DFT results

[HISS + transition-state theory with r²SCAN prefactors] oxygen vacancy (V_O) in a-InGaZnO4, model 6 (168 atoms/cell) (remark: a learned potential made the glass; not checked against measurements; the highest saddle's energy is only estimated): log₁₀(D / cm² s⁻¹) in charge state +2 at 100 °C = -21.8, log₁₀(D / cm² s⁻¹) in charge state +2 at 200 °C = -17.7, log₁₀(D / cm² s⁻¹) in charge state +2 at 300 °C = -15.0, log₁₀(D / cm² s⁻¹) in charge state +2 at 400 °C = -13.0